First-principles data

compound & space group & theory & remark & result \\
\hline
CH$_3$N$_4$NaO$_2$ & P2$_1$/c & r²SCAN and r²SCAN+rVV10 & - & ε$_{inf}$ 2.43; ionic dielectric constant 1.67; refr. index 1.56; birefringence δ 0.228; normal-incidence reflectance below the band gap 0.048; α$_e$ 8.20 Å³ per formula unit \\
Mg6SnO8 & Fm-3m & DFT (r2SCAN) & - & ε$_{inf}$ 3.08; ionic dielectric constant 6.63; refr. index 1.75; birefringence δ 0.000; normal-incidence reflectance below the band gap 0.075; α$_e$ 15.2 Å³ per formula unit \\
CaPt3O6 & Cmmm & hybrid DFT (HSE06) & - & ε$_{inf}$ 7.76; refr. index 2.79; birefringence δ 0.461; normal-incidence reflectance below the band gap 0.223; α$_e$ 19.6 Å³ per formula unit \\
LaBN$_2$ & P-1 & hybrid DFT (HSE06) & - & ε$_{inf}$ 5.82; refr. index 2.41; birefringence δ 0.175; normal-incidence reflectance below the band gap 0.171; α$_e$ 7.51 Å³ per formula unit \\
Ba$_3$AlHO$_4$ & Pnma & DFT (r2SCAN) & - & ε$_{inf}$ 3.68; ionic dielectric constant 11.8; refr. index 1.92; birefringence δ 0.026; normal-incidence reflectance below the band gap 0.099; α$_e$ 17.5 Å³ per formula unit \\
NaFe(SO$_4$)F & C2/c & r²SCAN+U and HSE06 & has imaginary modes & ε$_{inf}$ 2.48; refr. index 1.57; birefringence δ 0.032; normal-incidence reflectance below the band gap 0.050; α$_e$ 7.54 Å³ per formula unit; highest longitudinal-optic (LO) polar mode frequency 1193 1/cm \\
BaSr$_2$O$_3$ & Immm & hybrid DFT (HSE06) & - & ε$_{inf}$ 3.49; refr. index 1.87; birefringence δ 0.007; normal-incidence reflectance below the band gap 0.092; α$_e$ 12.0 Å³ per formula unit \\
La$_3$NiGaS$_7$ & P6$_3$ & r²SCAN and HSE06 & - & ε$_{inf}$ 6.29; ionic dielectric constant 10.0; refr. index 2.51; birefringence δ 0.032; normal-incidence reflectance below the band gap 0.185; α$_e$ 41.6 Å³ per formula unit \\
MnTaVO6 & P-31c & r²SCAN+U and HSE06 & has imaginary modes & ε$_{inf}$ 6.36; refr. index 2.52; birefringence δ 0.349; normal-incidence reflectance below the band gap 0.187; α$_e$ 15.3 Å³ per formula unit; highest longitudinal-optic (LO) polar mode frequency 738 1/cm \\
DyCo(CN)$_6$·4H$_2$O & Cmcm & hybrid DFT (HSE06) & - & ε$_{inf}$ 2.60; refr. index 1.61; birefringence δ 0.013; normal-incidence reflectance below the band gap 0.055; α$_e$ 25.1 Å³ per formula unit \\
PdIrF6 & R-3 & r²SCAN and HSE06 & - & ε$_{inf}$ 3.33; ionic dielectric constant 2.00; refr. index 1.83; birefringence δ 0.077; normal-incidence reflectance below the band gap 0.085; α$_e$ 11.0 Å³ per formula unit \\
PdSeS & P2$_1$2$_1$2$_1$ & hybrid DFT (HSE06) & - & ε$_{inf}$ 10.5; refr. index 3.25; birefringence δ 1.098; normal-incidence reflectance below the band gap 0.280; α$_e$ 11.2 Å³ per formula unit \\
Tb$_2$Te$_4$O$_{11}$ & C2/c & DFT (r2SCAN) & - & ε$_{inf}$ 4.39; ionic dielectric constant 17.4; refr. index 2.10; birefringence δ 0.281; normal-incidence reflectance below the band gap 0.125; α$_e$ 31.5 Å³ per formula unit \\
LiHoS2 & R-3m & DFT (r2SCAN) & - & ε$_{inf}$ 5.35; ionic dielectric constant 13.0; refr. index 2.31; birefringence δ 0.206; normal-incidence reflectance below the band gap 0.157; α$_e$ 11.4 Å³ per formula unit \\
calcite-type CrBO$_3$ & - & hybrid DFT (HSE06) & - & ε$_{inf}$ 4.06; refr. index 2.02; birefringence δ 0.091; normal-incidence reflectance below the band gap 0.113; α$_e$ 5.23 Å³ per formula unit \\
Fe$_4$O(PO$_4$)$_2$ & P2$_1$/c & hybrid DFT (HSE06) & - & ε$_{inf}$ 3.28; refr. index 1.81; birefringence δ 0.009; normal-incidence reflectance below the band gap 0.083; α$_e$ 17.4 Å³ per formula unit \\